r2SCAN with HSE06 band edges predicts that Cl on O's site in Sr4CaO5 (space group I4/m) (site 2b at 0 0 0.5) (remark: further charges may be stable) has a donor level (0/+1) above E$_{v}$ of 4.87 eV and a donor ionization energy (0/+1) of 0.02 eV.
r2SCAN+rVV10 with HSE06 band edges predicts that a bismuth antisite on the sulfur site (Bi$_\text{S}$) in bismuth scandium sulfide BiScS$_{3}$ (space group P2$_{1}$/m) (on the 2e position, fractional coordinates 0.73, 0.25, 0.97) (remark: further charges may be stable) has a transition level (0/+3) above E$_{v}$ of 0.79 eV, a transition level (0/+3) below E$_{c}$ of 1.02 eV, an acceptor ionization energy (-1/0) of 0.84 eV and an acceptor level (-1/0) below E$_{c}$ of 0.97 eV.